TaPtSe3Te in No. 8 by r2SCAN+D3(BJ) => volume 24 A^3/atom
VPtS3Se in No. 156, magnetic moments reversed on every other (0001) plane by rev-vdW-DF2 => mean density of states in a window of roughly ±0.4 eV centred on EF 0.455 states/eV per atom, highest spin magnetic moment among all atomic sites 1.109 μ_B, ΔE with respect to the FM-initialized state 0.12 meV per V atom